Calculated properties

Crystal  Space group  Case  Functional  Remark  Result
W₆₀B₁₅N₂₅ in the amorphous state  -  melt-quenched  PBEsol  some light atoms bonded to each other; a learned potential made the glass  D(EF) 0.46 states/(eV atom)
o-Hf₀.₅Zr₀.₅O₂(100) on a-Al₂O₃  -  O atom (bonded to 2 Al at 1.85 to 1.94 Å, 1 Hf at 2.29 Å and 1 Zr at 2.34 Å; 2.4 Å from the defect's centre; 0.3 Å into the amorphous Al2O3 from the interface) at an O vacancy (charge 0; at the interface) in a stack  r2SCAN ΔSCF on HSE06 geometries  atoms' shifts narrowly missed their lab check; one small model of the interface; the alloy is an ordered stand-in  O 1s chemical shift relative to the same atom in the absence of the defect 0.01 eV
S substituting for Ir at the coincidence interface of IrAl(110) with O-terminated α-quartz SiO2(0001)  -  one solute atom per 1.27 nm², matched at 10:6 surface cells, rotated by 0°, SiO2 strained by 1.4% and -0.6%  RPBE  the same calculation in r2SCAN missed its lab check; an idealized interface, with no sites tried inside the SiO2; the partner has distorted; the fracture surfaces are metastable; the conductor would break within itself first; the bare oxygen-rich face may have a lower form  Rice-Wang change in cleavage work per impurity atom (negative when embrittling), impurity left on the IrAl side of the cleaved interface -1.80 eV
Al₃Ni₂  P3̄m1  substitutional silicon on the aluminum site (Si(Al)), the lowest of the inequivalent sites, rich limits set by the pure elements or spontaneous vacancies, ignoring other compounds  RPBE on r2SCAN geometries  not checked against measurements  defect formation energy of dissolved Si, Ni-rich chemical potentials, bulk Si reference -0.88 eV; defect formation energy of dissolved Si, Al-rich chemical potentials, bulk Si reference 0.12 eV
interstitial O near the interface of Al2O3 on cation-terminated In0.5Ga0.5As(001)  -  3.0 Å into the In0.5Ga0.5As from interface 2, the lower cation-terminated (001) face of In0.5Ga0.5As against Al2O3, bonded to 1 As + 1 Ga at charge 0, bonded to 2 Al + 1 Ga at charge -2, Fermi level at the VBM of In0.5Ga0.5As, against O2 molecules  HISS  one site in one model; not checked against measurements  E^f (q = 0) -1.48 eV
α-AlF₃(112̄0)  -  reaction Al* + 3 F* + 2 C2H6(g) → Al vacancy + AlF(C2H5)2(g) + 2 HF(g) at a top Al atom (originally bonded to 5 F), 1.39 nm² cell  ωB97M-V//r2SCAN+rVV10  r2SCAN+rVV10 missed its lab check on which materials etch  ΔE_rxn per atom removed (overall reaction) 7.93 eV
m-HfO₂ (space group P21/c) with substitutional Gd at 12.5% of cation sites and F at 6.25% of anion sites  -  stress-free, one quasi-random Hf28Gd4O60F4 cell  LDA  not checked against measurements  average high-frequency dielectric constant ε∞ 4.77
SiO₂ on polar Al₀.₂₅Ga₀.₇₅N surfaces  -  N atom (bonded to 1 Al at 1.79 Å and 2 Ga at 1.84 to 1.85 Å; 0.0 Å from the defect's centre; 1.0 Å into the Al0.25Ga0.75N from the interface at the N face (000-1) of Al0.25Ga0.75N) at an N dangling bond (backed by two Ga and one Al) (charge -1; 1.0 Å into the Al0.25Ga0.75N from the interface at the N face (000-1) of Al0.25Ga0.75N) in a stack  r2SCAN ΔSCF on HSE06 geometries  atoms' shifts narrowly missed their lab check; one small model of the interface  N 1s chemical shift relative to the same atom in the absence of the defect -2.84 eV